First-principles data

Formula; Space group; Case; Functional; Result
Cd2ZnTe3; Cmc2_1; +2% biaxial strain in the (010) plane; DFT (PBEsol); "longest Zn–X distance (X = first-shell neighbor) 2.689 Å; εzz (z normal to the (010) plane) -1.827 %"
CdSb2; Pna21; -; DFT (PBEsol); volume 35 A^3/atom